Task: estimate the r2SCAN result for Ti$_2$GeSi$_3$ (No. 38).
Answer: atomic volume 15 A^3/atom

Q: What does PBEsol give for Yb3Rh3Ga8 (Immm)?
A: The E$_g$ (PBEsol, f bands excluded, Hubbard-I valence) is 0.0 eV.

Task: estimate the r2SCAN result for KBH4 (P-4m2).
Answer: net spin moment 0.0 μ_B/atom

Q: What does r2SCAN+rVV10 give for Ba$_2$CdZnS$_4$ (No. 8)?
A: The atomic volume is 26 A^3/atom.

Task: estimate the r2SCAN result for Be$_2$VN$_3$ (No. 36).
Answer: heat of formation -1.1 eV per atom

Task: estimate the r2SCAN result for La4Ti3O12 (R-3).
Answer: shear modulus G 78 GPa and Young modulus 202 GPa

Q: What does a learned potential, on a structure that the potential relaxed and DFT didn't give for Ni$_4$Be$_3$Si$_3$ (No. 164)?
A: The volume of the MLFF-optimized structure without DFT optimization is 10.95 A^3/atom, the MLIP formation energy (MLIP-relaxed structure, no DFT relaxation) is -0.441 eV per atom and the MLIP energy above competing phases (MLIP-relaxed structure, no DFT relaxation) is -2 meV per atom.

Task: estimate the r2SCAN+rVV10 result for CaSiH (No. 164).
Answer: heat of formation -0.4 eV per atom